Computed values

interstitial O2 molecule in a-InZnO with In:Zn = 1:2, charge -1, as a superoxide ion, with O bonded to Zn at 2.13 Å, Zn at 2.27 Å, and O bonded to Zn at 2.15 Å, In at 2.40 Å by r²SCAN (remark: a learned potential made the glass) => O-O bond length 1.330 Å, highest harmonic wavenumber of the defect's atoms, with the host held 1140 cm-1, mean Bader charge of that O -0.43 e
Ru(0001) (clean surface), reaction Ta(NtBu)(NMe2)3 → Ta(NtBu)(NMe2)2* + NMe2* (Ta(NtBu)(NMe2)3 = (tert-butylimido)tris(dimethylamido)tantalum) at a full inhibitor layer of (dimethylamino)trimethylsilane (bound by SiMe3(NMe2) → SiC5H14N* + ½ H2; 1.9 per nm²), less one molecule per cell,, 1.57 nm² supercell, gas pressure 10 Pa by transition-state theory on optB88-vdW//r2SCAN+rVV10 (remark: not checked against measurements; an unconfirmed saddle; with estimated vibrations) => Arrhenius activation energy of the reaction from the adsorbed state (250 °C) 0.24 eV, log10 of the rate constant of the reaction from the adsorbed state in s⁻¹ (250 °C) 10.8, log10 of the reverse rate constant in s⁻¹ (250 °C) 11.8, log10 of the forward rate per site in s⁻¹, ignoring the reverse reaction (250 °C) 4.1
monoclinic HfO2 (space group P21/c), interstitial Ni, charge +1, spin 1/2, about Ci symmetry, nucleus: Hf with 7 O at 2.03 to 2.28 Å, 4.72 Å from the atom with the most spin, mean of 2 alike by DD-PBE0 on HSE06 geometries (remark: hardly checked against measurements for such a metal; the isotropic part lacks core polarization) => isotropic ¹⁷⁷Hf hyperfine coupling a -1.14 MHz, axial ¹⁷⁷Hf hyperfine coupling b (A∥ = a + 2b) -0.01 MHz
H3PO4-induced Zr–O bond scission in Zr(OH)3-OSi(OH)3 (a cluster representing zirconium silicate) in water, extra explicit waters: 3, etchant: 1 M, path: new group binds to the metal first by ωB97M-V/SMD//B3LYP-D4 (remark: this method missed its lab check; the change with temperature is unreliable; the metal has fewer neighbors than in many solids, so may react far more easily than its film; the metal may hold too few waters; ωB97M-V's barriers on metals are below measured ones; forms with a further bridge, which can be much lower, were left out) => Gibbs energy barrier at 80 °C (largest rise from the reactants or any minimum reached first) 51.8 kJ/mol, log10 of the Eyring rate per bond in s⁻¹ (80 °C, 1 mol/L of etchant) 5.2, Gibbs energy barrier at 160 °C (largest rise from the reactants or any minimum reached first) 53.2 kJ/mol, log10 of the Eyring rate per bond in s⁻¹ (160 °C, 1 mol/L of etchant) 6.5
amorphous SiO2 with 4.1 OH per nm², reaction O-[C5H13O2Si]* + HfCl4 → O-HfCl3* + [C5H13O2Si]Cl at a full inhibitor layer of trimethoxy(propyl)silane (bound by Si(nPr)(OMe)3 + H* → SiC5H13O2* + CH4O; 2.8 per nm²), 1.45 nm² cell by r2SCAN+rVV10 (remark: one patch of a glass that a learned potential made; the slab has a lower form) => reacting Si-Cl distance at the transition state 3.20 Å, reacting Hf-O distance at the transition state 2.26 Å, reacting Si-O distance at the transition state 2.47 Å, reacting Hf-Cl distance at the transition state 2.46 Å
calcium nickel nitride (space group #131), cell and coordinates from the r²SCAN meta-GGA by PBEsol => ballistic conductance per area (across the (001) plane) 0.0709 ×10¹⁵ S/m², ballistic conductance per area (across the (100) plane) 0.601 ×10¹⁵ S/m², ballistic conductance per area (across the (110) plane) 0.726 ×10¹⁵ S/m², ballistic conductance per area (across the (101) plane) 0.539 ×10¹⁵ S/m², ballistic conductance per area (across the (111) plane) 0.685 ×10¹⁵ S/m²
O vacancy (V_O) in an MIM stack of amorphous Al2O3 with W(110) electrodes, mixed Al/W site (1 Al, 3 W), 1.3 Å from the electrode's outermost plane at interface 2, 8.8×10¹³ cm⁻² by HSE06 (remark: one site in one model; not checked against measurements) => formation energy at the electrode's Fermi level (against O2 molecules) 4.23 eV, scavenging energy to move this site's O into the electrode (negative if favourable) (between the electrode's inner atoms) 4.94 eV, energy to move this site's O to the nearer interface (negative if favourable) 0.16 eV
gallium arsenide, substitutional Ti on the Ga site (Ti_Ga), under the most favourable growth conditions for the dopant, Δμ_Ti = -2.13 eV and Δμ_Ga = -0.9 eV relative to the elemental phases by r2SCAN with HSE06 band edges (remark: not checked against measurements) => formation energy with Fermi level at valence band top (charge +1) 1.16 eV, formation energy with Fermi level at valence band top (charge 0) 1.72 eV, formation energy with Fermi level at valence band top (charge -1) 2.90 eV, formation energy with Fermi level in mid gap 1.72 eV
a stack of monoclinic HfO2(001) between Ti3AlC(001) electrodes by r²SCAN (remark: one small model of the interface) => number of Bader electrons gained by the electrode per interface area -2.74 per nm²
SnO2 (P42/mnm) with Se on 2.08% of the O sites (1.1×10²¹ cm⁻³), periodic array of neutral dopants, at the undoped r2SCAN lattice, site symmetry m, no spin-orbit coupling by r²SCAN (remark: not checked against measurements; another form is close in energy, and other methods may prefer it) => computed mean energy of the second-lowest impurity band in the gap (above the valence band edge) 0.64 eV, computed bottom of the second-lowest impurity band in the gap (above the valence band edge) 0.61 eV, computed top of the second-lowest impurity band in the gap (above the valence band edge) 0.67 eV, filling of the second-lowest impurity band in the gap 100 %, share on Se of the second-lowest impurity band in the gap 44 %, share on Se's neighbors of the second-lowest impurity band in the gap 5 %
Mo(110) with 0.9 Cl per nm² on its terrace, etch step *MoCl3 + *Cl → MoCl4(g) (the Mo is an adatom, and takes Cl from the terrace), 1.12 nm² cell by rev-vdW-DF2//r2SCAN+rVV10 (remark: not checked against measurements; the initial surface has a lower form; the open-shell product is less sure) => reaction energy (to the separated products) 5.91 eV
Mg-doped rutile TiO2 with 1 Mg replacing Ti and 1 O vacancy per 8 formula units, most stable of the configurations tested, unstressed, monoclinic Cm, axes as in ideal rutile with a ≤ b by LDA (remark: not checked against measurements; undoped rutile TiO2 comes out much too soft; includes local shifts around the defects) => mean polar displacement of Ti along a 0.004 Å, mean polar displacement of Ti along b 0.004 Å, mean polar displacement of Ti along c 0.094 Å